First-principles data

[HSE06@PBE] ordered Mg₀.₇₅Zn₀.₂₅O (space group Cmmm, No. 65), +1.5% uniaxial deformation along [100], cell otherwise fixed: calculated lowest direct band-gap energy E_dir = 4.923 eV
[PBEsol] Fe₄Co₃Ni (space group Pmm2, No. 25), under biaxial strain of -1% in the (010) plane: net magnetic moment μ = 1.87 Bohr magnetons per atom
[PBE] CaAl2ZrO6 (space group R32): density = 4.616 g cm⁻³, average nearest-neighbour interatomic distance = 1.951 Å, lattice parameter along the a axis = 5.254 Å, lattice parameter c = 12.70 Å, mean bond length between the Ca site and its 12 nearest neighbours = 2.646 Å
[PBEsol] BaSi2 (space group P6/mmm): D(E) averaged from about 0.2 eV below to about 0.2 eV above EF = 0.566 states/eV per atom, avg. Fermi velocity vF = 5.555 10⁵ m/s, Voigt–Reuss–Hill shear modulus = 29.14 GPa, E_Hill = 74.57 GPa, C11 = 84.77 GPa, C12 = 53.33 GPa
[PET-OMat-S (machine-learned potential)] TiBiFe2O6 (space group R3), at 3 GPa: volume per atom = 11.9 Å³/atom
[PBE] Al₂BN₃, 2D slab: lowest ω_opt(Γ) (< 0 if imaginary) = 190.6 cm⁻¹
[PBEsol] ordered In₀.₂Ga₀.₄Al₀.₄Sb (space group R3m, No. 160), under +1.8% shear between [112̄0] and [11̄00]: average nearest-neighbour interatomic distance = 2.670 Å, shortest In–X distance (X in the first shell) = 2.752 Å, maximum first-shell bond length around indium = 2.814 Å
[PET-MAD-S 1.6 (machine-learned potential)] TiSn₂N₄ (space group I4̄2d, No. 122): volume per atom = 14.3 Å³/atom
[PBEsol] CdZnTe2 (space group P-4m2): volume per atom = 31.0 Å³/atom
[r2SCAN] Mo₂Ir (space group Fm3̄m, No. 225), lattice fixed to that of Mo₂Co: D(E) averaged from about 0.2 eV below to about 0.2 eV above EF = 0.684 states/eV per atom, avg. Fermi velocity vF = 4.910 10⁵ m/s
[PBE+D3(BJ)] 4H-cadmium iodide: ε(0) = 10.9 [measured: CdI2 (phase not stated): static permittivity = 5.4 (along c, infrared reflectivity)]
[GW (G0W0@PBE)] AlB2N2As (space group Cm), on the lattice of AlB2N2P: calculated lowest direct band-gap energy E_dir = 2.241 eV
[PBE+U] FeZn₃O₄ (space group Pmn2₁, No. 31): calculated gap between occupied and unoccupied bands at the sampled k-points (may overestimate the band gap, reported as 0 below 0.1 eV) = 0.26 eV
[PET-OMAD-S (machine-learned potential)] Ir2Cu (space group I4/mcm): volume per atom = 13.4 Å³/atom
[PBE] wurtzite AlSb (space group P63mc), -1.2% biaxial strain in the (11-20) plane: strain energy = 2.885 meV/atom, average in-plane stress (tensile positive) = -1.255 GPa
[PBEsol] Pb₃F₅I (space group Cmc2₁, No. 36): volume per atom = 19.7 Å³/atom
[PBE] Co₆SnGeSi (space group P6̄, No. 174): density = 8.236 g cm⁻³, average nearest-neighbour interatomic distance = 2.322 Å, lattice parameter along the a axis = 6.120 Å, lattice parameter c = 3.562 Å, average distance from the Co site to its first coordination shell = 2.616 Å
[PBEsol] iron arsenide (space group P6₃/mmc, No. 194): net magnetic moment μ = 0.41 Bohr magnetons per atom
[r2SCAN] Sr₂CuCl₄I₂ (space group I4/mmm, No. 139), at a pressure of 3 GPa: average nearest-neighbour interatomic distance = 2.555 Å
[r2SCAN] Ca₂ZrFeO₆ (space group Fm3̄m, No. 225): net magnetic moment μ = 0.20 Bohr magnetons per atom
[PBE] Lu₄Co₃Ga₁₆ (space group P4/mmm, No. 123): net magnetic moment μ = 0.00 Bohr magnetons per atom
[HSEsol] Zr2SnTiO8 (space group I-42m): calculated energy gap = 3.54 eV
[PBE] ordered AlAs₀.₅Sb₀.₅ (space group R3m, No. 160), under biaxial strain of -0.75% in the (0001) plane: lowest ω_opt(Γ) (< 0 if imaginary) = 59.64 cm⁻¹
[PBEsol+D3(BJ)] SnGeO4 (space group Cmmm), +1% biaxial strain in the (001) plane: strain energy = 2.130 meV/atom, average in-plane stress (tensile positive) = 2.994 GPa